Computed values

Compound; Space group; Method; Formation enthalpy [eV atom⁻¹]
Li4MgTe3; Ibca, #73; r2SCAN; -1.14
PdGa2; Fm-3m; r2SCAN; -0.44
LaRu3C; Pm-3m, #221; r2SCAN; -0.05
Sc3PtGa3Ge2; P-62m, #189; r2SCAN; -0.84
K2Li3YO4; P-1; r²SCAN+rVV10; -2.27
beta-Zn3(BO3)(PO4); -; r2SCAN; -2.11
ZrSn2O6; Pnnm, #58; r2SCAN; -2.47
LaCCl; C2/m; r²SCAN+rVV10; -1.54